Computed values

compound	space group	system	method	remark	result
sapphire (Al₂O₃)	-	Hf dopant on an Al site next to a N dopant on an O site (HfAl–NO), charge +1, spin 1/2, about C1 symmetry, nucleus: Hf with 5 O at 1.97 to 2.14 Å and 1 N at 2.16 Å, part of the defect, 2.16 Å from the atom with the most spin	PBEsol on HSE06 geometries	-	net unpaired spin inside the atomic Voronoi polyhedron 0.014 electrons
indium gallium oxide (amorphous, 3 In per 1 Ga)	-	defect-free, quenched sample 7	r2SCAN ΔSCF	such values missed their lab check; a learned potential made the glass	Δ[EB(O 1s) − EB(In 3d)] (mean binding energies, relative to crystalline In₂O₃) -0.03 eV; change in the mean core-level separation Eb(O 1s) − Eb(Ga 2p) compared with the β-Ga₂O₃ crystal -0.39 eV
β-Ga₂O₃(-201) capped with amorphous Al₂O₃	-	O atom (bonded to 3 Al at 1.75 to 1.99 Å; 2.7 Å from the defect's centre; 1.3 Å into the amorphous Al2O3 from the interface) at an O vacancy with added H (charge +1; 0.9 Å into the amorphous Al2O3 from the interface) in a stack	HSE	one small model of the interface; the glass has partly ordered	oxygen partial atomic charge (IAO scheme, ground state) -0.89 e
interfacial Mn in the Mo(110)/N-TaN(0001) coincidence interface (N-terminated TaN, WC structure type)	-	one solute atom per 1.05 nm², matched at 15:14 surface cells, rotated by 0.4°, TaN strained by 1.4% and -0.7%	RPBE	the same calculation in r2SCAN missed its lab check; an idealized interface, with no sites tried inside the TaN; the fracture surfaces are metastable	Rice-Wang strengthening energy per solute atom (positive = strengthening, negative = embrittling), solute remaining on the Mo surface -0.55 eV
monoclinic HfO2	P21/c	Mg on Hf's site next to interstitial Cu, charge +1, atom: O with 1 Cu at 1.82 Å, 2 Hf at 2.16 to 2.23 Å and 1 Mg at 2.24 Å, 1.8 Å from the defect	PBEsol ΔSCF on r2SCAN geometries	such values missed their lab check; less sure, as charge may have moved towards the hole	ΔEB(O 1s) relative to the same site in the perfect lattice 0.59 eV; O 1s core-level binding energy shift relative to the average over O sites in the perfect crystal 0.35 eV
dissociation of adsorbed AlH(CH₃)₂ into adsorbed AlH(CH₃) and CH₃ on the (101) surface of θ-CuAl₂, Al/Cu-terminated	-	-	r2SCAN+rVV10//rev-vdW-DF2	the same calculation in rev-vdW-DF2 missed its lab check; it probably has a faster way to split	Ea from the adsorbed reactant 0.17 eV; Ea,app (from the gas-phase reactant) -1.49 eV
reaction Ni(iPr-dad)2* → Ni(CH3CH(CH3)NCHCHNC(CH3)CH3)(iPr-dad)* + H* on Ni/Si-terminated NiSi(010) (axes b < a < c)	-	iPr-dad: 1,4-diisopropyl-1,4-diazabutadiene	rev-vdW-DF2	-	dTS(C-H), breaking bond 1.89 angstrom; magnitude of the imaginary vibrational wavenumber at the saddle point, slab kept rigid 181 1/cm; transition-state net Bader charge of the adsorbate -1.52 e; ZPE difference between transition state and initial state -0.18 eV
vacancy-compensated Er-doped ZrO₂ in the antipolar Pbca structure, 6.25% Er on cation sites, 1.56% V_O on O sites	-	clamped to the polar phase's (111) plane at -2% biaxial strain, in its own lowest orientation, one quasi-random Zr30Er2O63 cell	r2SCAN+rVV10	-	effective number of nearest neighbors of Er 6.4; mean bond distance of Er to its bonded neighbours 2.231 angstrom; effective number of nearest neighbors of Zr 6.7; mean bond distance of Zr to its bonded neighbours 2.133 angstrom; effective number of nearest neighbors of O 3.4; mean bond distance of O to its bonded neighbours 2.136 angstrom
diamond cubic Si	-	C interstitial next to the F interstitial (Cᵢ–Fᵢ), net spin 1 μB at charge 0 and 0 μB at charge -1	HISS	this method missed its lab check	(-/0) level relative to the valence band maximum 0.99 eV; (-/0) level's depth below the conduction band minimum 0.44 eV
O-modified Ir(111) (0.25 ML O in fcc threefold hollows, 2×2) with 11.8 F per nm² adsorbed	-	removal of one surface atom as IrF3(g), 1.02 nm² cell	r2SCAN+rVV10	not checked against measurements; a rebuilt layer, which a real surface needn't reach; an upper bound; r2SCAN+rVV10's magnetism here may be an artefact	ΔE_rem (minimum over sites found, any ligands supplied by the surface) 3.85 eV
the reaction NH2* → NH* + H* on Sc/Si-terminated ScSi(010) (axes c < a < b)	-	-	optB88-vdW//rev-vdW-DF2	not checked against measurements	reaction energy at infinite separation of the adsorbed species 0.53 eV
3C-SiC	-	Al interstitial (Alᵢ), charge +3	PBEsol (partly with r2SCAN force constants) + T-matrix	not checked against measurements; the defect's scattering is probably a little low; a charged defect's resonance can depend on the cell's size	minimum resonant phonon-scattering frequency, sharp or broad, from the phase shifts δ(ω) 10 THz
an O vacancy with added 2 F near the interface of orthorhombic Hf0.5Zr0.5O2(100) on amorphous Al2O3	-	0.0 Å into the amorphous Al2O3 from interface 1	r²SCAN	one site in one model; a lower structure may be missing; includes a wider rearrangement of the stack; not checked against measurements	binding energy (positive if bound) relative to 2 separate atoms of interstitial F 6.0 Å into the orthorhombic Hf0.5Zr0.5O2 (Fermi level at the VBM of orthorhombic Hf0.5Zr0.5O2) 5.54 eV
an N vacancy near the interface of Al2SiO5 on GaN(0001)	-	1.5 Å into the GaN from interface 1, the Ga face, (0001), of GaN against Al2SiO5, at a site bonded to 4 Ga, Fermi level at the VBM of GaN, against N2 molecules	HISS	one site in one model; a charge may be bound only by the small cell; not checked against measurements	E^f (q = -2) 12.80 eV
SiO₂(101) (α-cristobalite, single SiOH: 4.9 nm⁻²)	-	N atom (in CH6AlN2; bonded to H, N and Al; accepting an H bond from O) of the adsorbed product of the step O-AlMe2* + N2H4 → O-AlMe(NHNH2)* + CH4 (earlier: AlMe3 monomer binds at O-H and loses Me as CH4), coverage 0.61 per nm²	r2SCAN on r2SCAN+rVV10 geometries	the product may have lower forms	ground-state Bader charge of N -1.07 e; Bader atomic charge q(N) in the core-hole final state, hole charge counted -0.97 e; extra electrons in the adsorbate's Bader volumes with the core hole relative to the ground state (overestimate of charge transfer) 0.17
HfZrO4	Pc	Al on Hf's site next to Ta on Hf's site, polar orthorhombic phase, Hf and Zr in alternate (001) planes, charge -1, spin 1/2, about C1 symmetry, nucleus: O with 1 Ta at 2.04 Å, 1 Zr at 2.12 Å and 1 Hf at 2.16 Å, 2.04 Å from the atom with the most spin	HSE	-	l = 1 component of the spin population in the atom's PAW sphere 0.003 electrons
O interstitial at the a-SiO₂/a-InGaZnO₄ interface, structural model 2	-	5.2 Å into the amorphous InGaZnO4 from interface 2, bonded to 1 O at charge +2, bonded to 1 Si + 2 Zn at charge -2	HSE	one site in one model; a metastable level; its depth differs with its charge; this method missed its lab check	Fermi level above the amorphous InGaZnO₄ VBM at which charge states -1 and -2 have equal formation energy 1.43 eV; depth of the (-1/-2) defect level below the conduction band edge of amorphous InGaZnO₄ 1.20 eV; Fermi level above the amorphous SiO₂ VBM at which charge states -1 and -2 have equal formation energy 2.17 eV; depth of the (-1/-2) defect level below the conduction band edge of amorphous SiO₂ 5.30 eV
rhombohedral YOF	R-3m, rhombohedral	Au interstitial (Auᵢ), with the pure elements as reservoirs	HSE	a lower state may be missing; not checked against measurements	formation energy with the Fermi level at midgap 5.56 eV; equilibrium charge state for a mid-gap Fermi level 1 e; formation energy in the +4 charge state with the Fermi level at the valence band maximum -0.93 eV; formation energy in the +3 charge state with the Fermi level at the valence band maximum -0.65 eV; formation energy in the +1 charge state with the Fermi level at the valence band maximum 2.24 eV
bare Ta(110)	-	surface Ta atom (bonded to 10 Ta, and to Cl of the adsorbate; level with the adsorbate-free surface's top heavy atom; one of 7 alike) beside reacted MoCl5 (split into Mo (on Ta) and 5 × Cl (on Ta)), coverage 0.81 per nm²	r2SCAN+rVV10	other products may be lower	minimum Ta–Ta bond length 2.72 angstrom; d_max(Ta–Ta) 3.34 angstrom; Ta(surface)-Cl(adsorbate) bond distance 2.52 angstrom
TaSi₂ (tantalum silicide)	P6₂22, hexagonal	vacancy-mediated Fe diffusion, on Ta's site, paired with a vacancy of Ta	RPBE on r2SCAN geometries	not checked against measurements; an upper bound; a lower path may be missing; activation energies built on it missed their lab check	Em along [010] 5.15 eV; Em (3D), upper bound 5.33 eV; highest saddle-point energy for solute jumps, relative to the most stable solute–vacancy pair 3.75 eV
wurtzite ZnO	P63mc	Ga on Zn's site next to N on O's site, charge +1, spin 1/2, about Cs symmetry, nucleus: O with 1 Ga at 1.88 Å and 3 Zn at 2.02 to 2.04 Å, 3.03 Å from the atom with the most spin	r2SCAN on HSE06 geometries	in a test radical the isotropic part was over 25% off the all-electron value	isotropic hyperfine interaction with the oxygen-17 nucleus -1.20 MHz; ¹⁷O anisotropic HFCC A_aniso (A∥ = A_iso + 2A_aniso) -2.67 MHz
NbCp adsorbed on Si-terminated NbSi2(10-12) precovered with 15.6 Si per nm²	-	1.53 nm² cell	r2SCAN+rVV10//rev-vdW-DF2	the same calculation in rev-vdW-DF2 missed its lab check on clean surfaces; the layer is metastable	reaction energy of formation from solid niobium, gaseous CH₄ and gaseous H₂ 3.98 eV; adsorption energy difference from the bare surface (positive if weaker) 0.27 eV
ferroelectric LiNbO3	R3c	Zr on Nb's site	r2SCAN with HSE06 band edges	a further charge may be stable; this method missed its lab check	most positive stable charge 1 e
Ga substituting for one Si atom at a depth of 5.3 Å in Si-terminated ZrSi₂(021)	-	axes c < a < b	rev-vdW-DF2	-	h_Ga above the clean-surface top atomic plane -5.28 angstrom; Δr(Ga) relative to the lattice site 0.01 angstrom; distance from the gallium atom to its nearest silicon neighbor 2.62 angstrom; distance from the gallium atom to its nearest zirconium neighbor 2.85 angstrom; Bader net atomic charge Q(Ga) -0.28 e; maximum displacement of the host atoms 0.06 angstrom